- Si, nitrogen–boron defect pair (NSi–BSi), global-minimum configuration found for each charge state: r²SCAN defect relaxation volume for q = 0 -29.3 Å^3, strain derivative of the formation energy in charge state 0 under tensile biaxial strain in the (001) plane 225 meV/%, dE_f/dε for uniaxial stress ∥ [110] (ε > 0 in tension, q = 0, min. over orientations) 34 meV/%, highest slope of formation energy vs. tensile strain among defect orientations, uniaxial stress along [110], charge 0 176 meV/%
- Ir [Fm-3m], stretched along [100] with all other stress components relaxed to a constant 8 GPa hydrostatic pressure, stress and strain in excess of their hydrostatic values: GGA-PBEsol (remark: past the first instability in r2SCAN) true stress σ at a tensile strain of 27.5% 59.0 GPa, true stress σ at a tensile strain of 30% 58.6 GPa, true stress σ at a tensile strain of 32.5% 57.6 GPa